{"formula": "hafnium diboride (HfB2)", "sg": "P6/mmm, hexagonal", "case": "Al dopant on a B site", "xc": "DFT (r2SCAN)", "remark": "not checked against measurements; may not be converged with the cell's size", "defect formation energy of dissolved Al, chemical potentials fixed by bulk Al and bulk B [eV]": 3.88}
{"formula": "hexagonal lanthanum oxide", "case": "complex of a F dopant on an O site and an O monovacancy, in its lowest form at each charge", "xc": "DFT (r2SCAN)", "remark": "the spin is unsure; one charge would lose its carrier to a band; not checked against measurements", "(3-/2-) triple acceptor level above the valence band [eV]": 4.33, "dε(-2/-3)/dP, referenced to the VBM [meV/GPa]": 21, "pressure derivative of the (-2/-3) level depth below the conduction-band minimum [meV/GPa]": -20}
{"formula": "bare monoclinic ZrO2(001) substrate", "case": "ordered monolayer of the thiol C6H6S (R-SH → RS* + H*, R = phenyl, H* on a surface anion), 3.73 molecules per nm², 1 per cell", "xc": "r²SCAN+rVV10 on rev-vdW-DF2 geometries", "remark": "this kind of calculation missed its lab check; such changes were mostly too negative; the surface may rebuild to a lower form", "coating-induced vacuum level shift without band bending [eV]": -1.03}
{"formula": "single Ta adatom on α-cristobalite SiO2(101) with 2.4 OSiMe3 and 2.4 OH per nm²", "case": "unreacted with the surface", "xc": "DFT (PBEsol)", "remark": "the same calculation in r2SCAN+rVV10 missed its lab check; an atom lies within the surface; rests on an intact structure that is metastable against reacting with the surface", "energy released on adsorbing a free atom from vacuum (positive if exothermic) [eV]": 0.85}
{"formula": "clean Cu2O(111) slab", "case": "F atom (bonded to C; one of 6 alike) of intact adsorbed hexafluoroacetylacetone (enol), coverage 0.81 per nm²", "xc": "r²SCAN on r²SCAN+rVV10 geometries", "remark": "another termination may be more stable; the surface is metastable, as it has a lower form; includes a rearrangement of the slab; at best metastable, as a reacted form is lower", "ground-state q_Bader(F) [e]": -0.69, "full span of initial-state F 1s XPS shifts within the set of like atoms (highest − lowest) [eV]": 0.41}
{"formula": "zirconium silicate (ZrSiO4)", "sg": "I41/amd, tetragonal", "case": "Mo interstitial", "xc": "DD-RSH-CAM", "remark": "a lower state may be missing; less sure for a partly filled d or f shell; this method missed its lab check", "(2-/0) transition level above the valence band [eV]": 6.68, "(2-/0) transition level below the conduction band [eV]": 1.32}
{"formula": "the reaction Ni(acac)* + H* → Ni* + Hacac* on Al-terminated NiAl(100)", "case": "Hacac: acetylacetone (enol), acac: acetylacetonate", "xc": "optB88-vdW//rev-vdW-DF2", "remark": "this method puts whole depositions too far uphill", "ΔrE for separately adsorbed species [eV]": 0.49}
{"formula": "GaAs (F-43m) with a substitutional thallium concentration of 1.4×10²¹ cm⁻³ (6.25% of the gallium sublattice)", "case": "periodic array of neutral dopants, at the undoped r2SCAN lattice", "xc": "DFT (r2SCAN)", "direction-averaged linear strain of the lattice at zero stress [%]": 0.627, "lattice strain Δa/a0 normalised by the number of dopant atoms per unit volume [Å³]": 4.57}
{"formula": "H adatom on Ru(10-15) with 1.8 1,3-cyclohexadiene molecules per nm² preadsorbed", "case": "1.69 nm² cell, chd: 1,3-cyclohexadiene", "xc": "rev-vdW-DF2", "remark": "this method missed its lab check on clean surfaces; the clean surface's cell may differ in width", "adsorption energy difference from the bare surface (positive if weaker) [eV]": 0.00}
{"formula": "gaseous SiH2=NH", "case": "name: silanimine", "xc": "binary-encounter-Bethe (BEB) theory on G0W0 levels//ωB97X-D3(BJ)", "remark": "this method missed its lab check", "maximum total electron-impact ionization cross section [Å²]": 6.70}
{"formula": "wurtzite gallium nitride", "sg": "P63mc, hexagonal", "case": "complex of a Fe dopant on a Ga site and a N monovacancy, net spin 5 μB at charge +1 and 4 μB at charge 0", "xc": "HSE06 + one-dimensional multiphonon theory", "remark": "from an extrapolated curve; other routes probably dominate; such values missed their lab check badly, and real capture can be far faster", "direct multiphonon electron capture cross-section at 300 K, charge state +1 [cm²]": 2e-20, "direct multiphonon electron capture cross-section at 150 K, charge state +1 [cm²]": 8.7e-21, "direct multiphonon electron capture cross-section at 450 K, charge state +1 [cm²]": 7.1e-20, "direct multiphonon rate coefficient for electron capture at T = 300 K into the defect with initial charge q = +1 [cm³/s]": 5.1e-13, "local Arrhenius activation energy of the electron-capture cross-section σn at about 300 K, trap charge +1 before capture [eV]": 0.06}
{"formula": "non-crystalline Ga-Zn oxide of metal composition Ga:Zn = 5:1", "case": "Ga atom (bonded to 5 O; 3.47 Å from the defect) at interstitial H (charge -1; as a hydroxyl; nearest metals Ga at 2.4 Å, Ga at 2.5 Å, Zn at 2.8 Å, Ga at 2.9 Å and Ga at 3.0 Å)", "xc": "DFT (r2SCAN)", "remark": "not checked against measurements; a learned potential made the glass; metals trap two of the electrons; includes a lasting rearrangement of the glass; without the cell's charged background, about 0.2 eV higher per unit of positive charge; with the core hole its sign may differ", "initial-state Ga 1s binding energy relative to the average for gallium in the defect-free film [eV]": 0.08, "initial-state Ga 1s core-level shift (CLS) from the same atom's binding energy in the pristine structure [eV]": 0.27}
{"formula": "cesium adatom on free-standing monolayer hexagonal BN", "xc": "r²SCAN+rVV10 with spin–orbit coupling", "remark": "the electrons may not be bound; such values missed their lab check", "(0/+) donor level above the valence band [eV]": 3.06, "position of the +1/0 defect transition level relative to E_vac [eV]": -2.98}
{"formula": "SiH3N(CH3)2* → SiH2N(CH3)2* + H* on Si-terminated CoSi2(111) with 3.4 EtCp nm⁻² preadsorbed", "case": "1.49 nm² cell", "xc": "RPBE//rev-vdW-DF2", "remark": "the layer has a lower arrangement that the search missed; the barrier may be too high, as the path starts above the reactants' lowest state; the clean surface was searched harder than the layer; it binds differently on the clean surface; the clean surface's cell may differ in width; the clean surface's value is doubtful", "ΔETS relative to the clean surface (gas-phase reference for both) [eV]": 2.77}
{"formula": "an N dangling bond (backed by three Ga) with added F near the interface of SiO2 on the polar faces of Al0.25Ga0.75N", "case": "1.1 Å into the Al0.25Ga0.75N from interface 2, the N face, (000-1), of Al0.25Ga0.75N against SiO2", "xc": "HISS", "remark": "one site in one model; the site was built around H, so may be tight; a lower structure may be missing; a nearby site is lower; a lower state of another sort isn't counted; not checked against measurements", "energy gain on capture of a free F atom (positive if bound) without change of the charge state 0 [eV]": 1.32}
{"formula": "a C vacancy with added 2 H near the interface of SiO2 on the polar faces of 4H-SiC", "case": "3.8 Å into the 4H-SiC from interface 1, the Si face, (0001), of 4H-SiC against SiO2", "xc": "DFT (r2SCAN)", "remark": "one site in one model; not checked against measurements", "binding energy (positive if bound) relative to 2 free H atoms (Fermi level at mid-gap of 4H-SiC) [eV]": 5.10, "binding energy (positive if bound) relative to 2 free H atoms (Fermi level at the CBM of 4H-SiC) [eV]": 4.39}
{"formula": "Zn2SnO4 (P4122) with Si replacing 6.25% of the Zn atoms, i.e. 1.5×10²¹ Si atoms per cm³", "case": "periodic array of neutral dopants, site beside 4 O, at the undoped r2SCAN lattice, site symmetry 2, no spin-orbit coupling", "xc": "HSE06 on r²SCAN geometries", "remark": "not checked against measurements; another form is close in energy, and other methods may prefer it", "rms electron–impurity matrix element times supercell volume at momentum transfer 0.81 Å⁻¹, 1.69 eV from the band edge [eV Å³]": 11}
{"formula": "non-crystalline Ga-Zn oxide of metal composition Ga:Zn = 1:2", "case": "O atom (bonded to 1 Ga and 3 Zn; 3.72 Å from the defect) at interstitial H (charge -1; as a hydroxyl; nearest metals Zn at 2.5 Å, Ga at 2.5 Å, Zn at 2.6 Å, Zn at 2.7 Å and Zn at 3.0 Å)", "xc": "DFT (r2SCAN)", "remark": "not checked against measurements; a learned potential made the glass; metals trap two of the electrons, and in HSE06 such forms are almost never as stable as charge +1; includes a lasting rearrangement of the glass; without the cell's charged background, about 0.2 eV higher per unit of positive charge; with the core hole its sign may differ", "initial-state O 1s binding energy relative to the average for oxygen in the defect-free film [eV]": 0.22, "initial-state O 1s core-level shift (CLS) from the same atom's binding energy in the pristine structure [eV]": 0.14}
{"formula": "amorphous mixed oxide of indium, gallium and zinc in the atomic proportions 3:1:1", "case": "O atom (bonded to 4 In; 2.92 Å from the defect) at interstitial H (charge -1; as H on metal; nearest metals In at 1.8 Å, In at 2.3 Å, In at 2.7 Å, In at 3.0 Å and Ga at 3.2 Å)", "xc": "DFT (r2SCAN)", "remark": "not checked against measurements; a learned potential made the glass; usually not the lowest form at this charge; without the cell's charged background, about 0.2 eV higher per unit of positive charge; with the core hole its sign may differ", "initial-state O 1s binding energy relative to the average for oxygen in the defect-free film [eV]": 0.24, "initial-state O 1s core-level shift (CLS) from the same atom's binding energy in the pristine structure [eV]": -0.04}
{"formula": "gas-phase dissociation MoCl5(OSiMe3)⁻ → MoCl4(OSiMe3)⁻ + Cl", "xc": "ωB97M-V//ωB97X-D3(BJ)", "remark": "not checked against measurements; far from the other functionals", "0 K dissociation energy [eV]": 2.06}
{"formula": "a bilayer of GaSe-type Ga2SSe (S-Ga-Ga-Se from the bottom) on ZrS2 in AbC AccA stacking", "case": "sites lettered from the bottom, anions in capitals, strained to a common lattice", "xc": "DFT (LDA)", "remark": "not checked against measurements", "valence band edge Ev relative to the vacuum above the top surface [eV]": -5.947, "CBM energy referenced to the top-surface vacuum level [eV]": -5.300}
{"formula": "niobium arsenide (NbAs)", "sg": "I41md, tetragonal", "case": "free-standing 1.13 nm thick (112) film, 10 atomic layers, unlike faces with the top one Nb-terminated, with 3.2 H atoms/nm² adsorbed in an ordered layer on the top face, 300 K, current along [1-10]", "xc": "DFT (r2SCAN)", "remark": "not checked against measurements; magnetic here, unlike the bulk, perhaps spuriously; functionals differ widely on its moments; very sensitive to the Fermi level", "ballistic conductance normalised to width [G₀/nm]": 0.715, "Sharvin conductance per unit area [×10¹⁵ S/m²]": 0.0489, "ballistic conductance per area normalized to the bulk value": 0.870, "conductivity relative to bulk at the same constant relaxation time": 0.236, "ratio of majority-spin to total ballistic conductance [%]": 87, "ballistic conductance relative to the clean film along the same crystal direction": 1.01}
{"formula": "monoclinic gallium oxide", "case": "complex of a F dopant on an O site and a Ga monovacancy, on the Ga site with 4 O neighbours at a mean 1.84 Å and the O site with 3 Ga neighbours at a mean 1.91 Å, net spin 2 μB at charge 0 and 1 μB at charge -1", "xc": "hybrid DFT (HSE06)", "remark": "the carrier changes its orbital on the way; the host also self-traps holes; such barriers missed their lab check, and real ones can be far lower", "activation barrier for capture of a hole at charge -1, Marcus model [eV]": 0.00}
{"formula": "cleavage of the Al–O bond by H3PO4 in water for the Al(OH)F(H2O)-OAl(OH)2(H2O) cluster model of Al2O3", "case": "3 further explicit waters, etchant at 1 mol/L, a path on which the metal first binds the new group", "xc": "ωB97M-V/SMD//B3LYP-D4", "remark": "this method missed its lab check; includes the metal's uptake of water; the metal may hold too few waters; forms with a further bridge, which can be much lower, were left out", "electronic energy of the pre-reaction complex with respect to the separated reactants [kJ mol⁻¹]": -148.9, "Eel(TS1, Al-O formation) − Eel(separated reactants) [kJ mol⁻¹]": -119.1, "electronic energy change from separated reactants to the intermediate in which the metal has gained a ligand other than water and the bond is still intact [kJ mol⁻¹]": -175.2, "electronic energy of TS2 (Al-O bond cleavage) relative to the separated reactants [kJ mol⁻¹]": -115.6, "electronic energy of the exit-channel complex relative to the separated-reactant asymptote [kJ mol⁻¹]": -162.6}
{"formula": "CC(CF3)O on Rh(100)", "xc": "r²SCAN+rVV10//rev-vdW-DF2", "remark": "the same calculation in rev-vdW-DF2 missed its lab check", "formation energy (gas-phase reference states: CH4, H2O, HF, H2) [eV]": 5.19}
{"formula": "the Mo adatom on Mo/Si-terminated C11b MoSi2(103)", "case": "ideal cut", "xc": "DFT (PBEsol)", "remark": "the same calculation in r2SCAN missed its lab check on pure metals' adatoms; its lowest form is Mo on Si's site plus Si adatom; a lower path may exist; this ideal face wouldn't be stable in equilibrium", "migration energy barrier transverse to [010] [eV]": 1.52, "E_saddle (⊥ [010], relative to the unreconstructed defect) [eV]": 0.73}
{"formula": "copper(I) iodide (CuI)", "sg": "F-43m, cubic", "case": "in tension along [111], other stresses relaxed", "xc": "RPBE", "remark": "not checked against measurements; the functionals may not fail in the same way", "engineering tensile strain at peak stress [%]": 8.1}
{"formula": "GaF3(01-12) with one added GaF3 unit", "case": "reaction GaBr* + 2 F* → GaF2Br(g) at the added Ga atom (originally bonded to 6 F), 2.01 nm² cell", "xc": "rev-vdW-DF2//r²SCAN+rVV10", "remark": "not checked against measurements", "E_des(etch product) [eV]": 2.08}
{"formula": "zircon-type hafnium silicate", "case": "complex of a Ti dopant on a Hf site and a Si monovacancy, in its lowest form at each charge", "xc": "hybrid DFT (HSE06)", "remark": "the supercell may bias an open shell's anisotropy; not checked against measurements", "lowest principal value of the elastic dipole tensor for q = -3, EF = E_VBM (positive = expansive) [eV]": 7.7, "middle principal elastic dipole moment at charge -3, Fermi level at VBM (sign convention: positive expands the crystal) [eV]": 8.3, "elastic dipole tensor, max. principal value (q = -3, EF at VBM, > 0 for expansion) [eV]": 19.2}
{"formula": "Se_N-doped cubic BN (F-43m) at 3.12% N-site occupancy (2.7×10^21 cm^-3)", "case": "periodic array of neutral dopants, at the undoped r2SCAN lattice, no spin-orbit coupling", "xc": "DFT (r2SCAN)", "remark": "not checked against measurements", "change in energy with doping of the lowest level arising from valence band edge splitting [eV]": -1.220, "lowest-sublevel spectral weight of the split valence band edge Ev [%]": 9, "doping shift ΔEv of the second-lowest-energy component of the split VB edge [eV]": 0.153, "second-lowest-sublevel spectral weight of the split valence band edge Ev [%]": 89}
{"formula": "scission of the Si-N bond of Si(OH)2F-NHSiH3 (a Si3N4 model cluster) by H2F3⁻ in aqueous solution", "case": "3 further explicit waters, etchant at 1 mol/L, associative path", "xc": "r²SCAN-D4/SMD//B3LYP-D4", "remark": "this method missed its lab check", "G(reactant complex) − G(separated reactants) at 25 °C [kJ mol⁻¹]": -6.9, "Gibbs free energy of the first transition state (Si-F bond formation and H transfer) relative to the separated reactants at 25 °C [kJ mol⁻¹]": 36.2, "ΔG(separated reactants → intermediate adduct) at 25 °C [kJ mol⁻¹]": -17.2, "ΔG_TS2 relative to the free reactants (Si-N breaking, T = 25 °C) [kJ mol⁻¹]": -15.2, "relative free energy of the product complex (PC) at 25 °C, with the sum of the isolated reactants set to zero [kJ mol⁻¹]": -51.2}
{"formula": "a shorted capacitor of polar (Pca21) HfO2 (111) between Re(0001) electrodes", "case": "6 cation planes thick, hcp Re strained to fit the film, abrupt single-domain model, polarization counted from cubic fluorite", "xc": "PBEsol on r²SCAN+rVV10 geometries", "remark": "the same calculation in HSE06 missed its lab check", "φBn at the interface where P points from the electrode into the film [eV]": 1.65, "electron injection barrier at the electrode to which the polarization points [eV]": 1.83, "Φp (P pointing away from the interface) [eV]": 2.71, "depth of the valence-band maximum below the electrode Fermi level (P toward the interface) [eV]": 2.53}